[r2SCAN meta-GGA] Ti8CuSb2 [C2/m]: field gradient Vzz (Cu) = -5.49 ×10²¹ V/m², field gradient's asymmetry (Cu) = 0.53, quadrupole coupling size (Cu) = 29.2 MHz, highest NQR line (Cu) = 15.3 MHz, field gradient Vzz (Sb) = -4.19 ×10²¹ V/m², field gradient's asymmetry (Sb) = 0.95
[r2SCAN meta-GGA] cubic Ba2PrSbO6 [Fm-3m]: highest NQR line (O) = 1.04 MHz
[r2SCAN+U] FeTiF6 [P-1]: bulk over shear modulus = 0.81, longitudinal sound speed = 3.56 km/s, transverse sound speed = 2.43 km/s, mean sound speed = 2.65 km/s, Debye temperature = 332 K, minimum lattice thermal conductivity = 0.83 W/(m K)
[r2SCAN meta-GGA] cubic V6PdSn [Pm-3]: reflectance (450 nm) = 57 %, reflectance (550 nm) = 60 %, reflectance (633 nm) = 59 %, reflectance (650 nm) = 60 %
[r2SCAN meta-GGA] orthorhombic CaYPt10 [Pmmm]: states at the Fermi level = 0.65 per eV per atom
[r2SCAN meta-GGA] hexagonal URhAl [P-62m]: electrons per atom (filled shells, U 6d) = 2.8, band centre from the Fermi level (filled shells, U 6d) = -2.76 eV, electrons per atom (filled shells, U 5f) = 2.9, band centre from the Fermi level (filled shells, U 5f) = -0.86 eV, electrons per atom (filled shells, Rh 4d) = 8.2, band centre from the Fermi level (filled shells, Rh 4d) = -3.17 eV
[r2SCAN meta-GGA] tetragonal Pd4PtAu4 [I4/mmm]: interband ε2 (3 eV) = 10, interband ε2 (5 eV) = 4.9
[r2SCAN meta-GGA] HfZr2In3 [Cmmm]: colour CIELAB (L*) = 74, colour CIELAB (a*) = 3, colour CIELAB (b*) = 1, colour CIELAB (C*) = 3
[r2SCAN shifted to the HSE06 gap] monoclinic KHg2RhF8 [P2/m]: theoretical onset above band gap = 0.37 eV, onset of direct absorption at 10 per μm = 3.67 eV, direct absorption at 589 nm = 0.00 per μm, efficiency of an ideal solar cell 0.5 μm thick by direct absorption = 5.8 %
[r2SCAN meta-GGA] triclinic Co2NiIr2 [P-1]: resistivity times mean free path along worst axis = 15.0 ×10⁻¹⁶ Ω m², spin polarisation of current = 2 %
[r2SCAN meta-GGA] tetragonal CaZrPt2 [P4/mmm]: mean Bader basin volume (Ca) = 13.6 Å³, mean Bader basin volume (Zr) = 12.6 Å³, mean Bader basin volume (Pt) = 27.6 Å³
[r2SCAN + SOC] rhombohedral Li5H4F [R-3m]: r2SCAN gap with the coupling = 4.31 eV